Q: What does PBEsol + transition-state theory with r²SCAN vibrations give for orthorhombic Al6Re intermetallic (Cmcm, orthorhombic) (0.2 at.% Re-rich) (remark: the same calculation in r2SCAN missed its lab check on diffusion in compounds; a lower path may exist)?
A: The diffusion activation energy Q in the a direction at 300 °C for net transport of entire formula units (not tracer diffusion) is 2.32 eV, the base-10 logarithm of the formula-unit diffusion coefficient for net, non-tracer transport parallel to a, in cm²/s, at 100 °C is -33.1, the base-10 logarithm of the formula-unit diffusion coefficient for net, non-tracer transport parallel to a, in cm²/s, at 300 °C is -22.2 and the base-10 logarithm of the formula-unit diffusion coefficient for net, non-tracer transport parallel to a, in cm²/s, at 400 °C is -19.1.